{"formula": "orthorhombic GeNa2S3", "sg": "Aea2", "measured": "GeNa2S3 (monoclinic, P21/c): density = 2.51 g/cm³", "xc": "r²SCAN", "density [g/cm3]": 2.54, "energy above the lowest-energy combination of other phases [meV/atom]": -9, "cohesive energy (E_coh) [eV per atom]": 3.47}
{"formula": "TlTaS2", "sg": "P-6m2", "xc": "r2SCAN+rVV10", "density [g/cm3]": 8.55, "energy above the lowest-energy combination of other phases [meV/atom]": 23, "cohesive energy (E_coh) [eV per atom]": 5.22, "N(E_F) [per eV per atom]": 0.40}
{"formula": "tetragonal NbO10ReSiZr", "sg": "P4_2", "xc": "r²SCAN", "density [g/cm3]": 5.02, "energy above the lowest-energy combination of other phases [meV/atom]": 191, "cohesive energy (E_coh) [eV per atom]": 6.29}
{"formula": "hexagonal NbS8Zr6", "sg": "P-6m2", "xc": "r²SCAN", "density [g/cm3]": 5.35, "cohesive energy (E_coh) [eV per atom]": 5.98, "N(E_F) [per eV per atom]": 0.312}
{"formula": "tetragonal Bi2Ca11O11", "sg": "I4/mmm", "xc": "rev-vdW-DF2", "density [g/cm3]": 4.67, "energy above the lowest-energy combination of other phases [meV/atom]": 54, "N(E_F) [per eV per atom]": 0.07}
{"formula": "orthorhombic S5SnTm2", "sg": "Imm2", "xc": "HSE", "density [g/cm3]": 5.00, "energy above the lowest-energy combination of other phases [meV/atom]": 27}
{"formula": "monoclinic Pd9Sb3Sr2", "sg": "C2/c", "xc": "r²SCAN", "density [g/cm3]": 9.24, "energy above the lowest-energy combination of other phases [meV/atom]": -19, "cohesive energy (E_coh) [eV per atom]": 4.09, "N(E_F) [per eV per atom]": 0.45}
{"formula": "orthorhombic Co2Pt", "sg": "Immm", "xc": "r²SCAN", "density [g/cm3]": 13.83, "energy above the lowest-energy combination of other phases [meV/atom]": 71, "cohesive energy (E_coh) [eV per atom]": 5.07, "N(E_F) [per eV per atom]": 0.96}
{"formula": "tetragonal As3Ge4HfSeTa3", "sg": "P4mm", "xc": "r²SCAN", "density [g/cm3]": 10.46, "energy above the lowest-energy combination of other phases [meV/atom]": 54, "cohesive energy (E_coh) [eV per atom]": 5.27, "N(E_F) [per eV per atom]": 0.23}
{"formula": "orthorhombic Ir3O8Rh", "sg": "Cmmm", "xc": "r²SCAN", "density [g/cm3]": 10.59, "energy above the lowest-energy combination of other phases [meV/atom]": -3, "cohesive energy (E_coh) [eV per atom]": 5.10, "N(E_F) [per eV per atom]": 0.46}
{"formula": "triclinic Cu3O8Ta2", "sg": "P-1", "xc": "r2SCAN+U", "density [g/cm3]": 7.54, "energy above the lowest-energy combination of other phases [meV/atom]": 23}
{"formula": "tetragonal AlBeCoO4", "sg": "P4_122", "xc": "r2SCAN+U", "density [g/cm3]": 4.66, "energy above the lowest-energy combination of other phases [meV/atom]": 24}
{"formula": "ErGa", "sg": "Cmcm", "xc": "r2SCAN+rVV10", "density [g/cm3]": 8.70, "energy above the lowest-energy combination of other phases [meV/atom]": -43, "N(E_F) [per eV per atom]": 0.53}
{"formula": "Ag3HgVO4", "sg": "P1", "xc": "r²SCAN", "density [g/cm3]": 7.67, "energy above the lowest-energy combination of other phases [meV/atom]": -42, "cohesive energy (E_coh) [eV per atom]": 3.97}
{"formula": "orthorhombic N8NbZr6", "sg": "Amm2", "case": "spin-restricted", "xc": "r²SCAN", "density [g/cm3]": 6.67, "cohesive energy (E_coh) [eV per atom]": 7.02, "N(E_F) [per eV per atom]": 0.205}
{"formula": "tetragonal MoO5S", "sg": "P4/n", "xc": "r2SCAN+U", "density [g/cm3]": 4.29, "energy above the lowest-energy combination of other phases [meV/atom]": 139}